Crystal; Case; Functional; Remark; log10 of the net rate per site in s⁻¹ at 150 °C, ignoring competing reactions; log10 of the net rate per site in s⁻¹ at 250 °C, ignoring competing reactions; log10 of the net rate per site in s⁻¹ at 350 °C, ignoring competing reactions
non-crystalline HfO2 with 6.7 surface OH groups per square nanometer; "reaction O-H* + HfCl4 → O-HfCl3* + HCl at a full inhibitor layer of butyl(dimethylamino)dimethylsilane (bound by SiMe2(nBu)(NMe2) + H* → SiC6H15* + C2H7N; 2.5 per nm²), 1.19 nm² periodic slab, gas held at 10 Pa"; transition-state theory on HSE06-D3(BJ)//r²SCAN+rVV10; "not checked against measurements; from a constrained structure, not a true saddle; one patch of a glass that a learned potential made; other bonds change too; the separated products may be too high; the top may be a constrained point on the way into the layer; with estimated vibrations"; -10.8; -9.1; -7.9